a single Ni adatom on Cu(111) under 1.5% of biaxial tension | DFT-PBEsol (remark: the same calculation in r2SCAN+rVV10 missed its lab check on metal adatoms) | adsorption energy relative to the free atom (negative = bound): -3.603 eV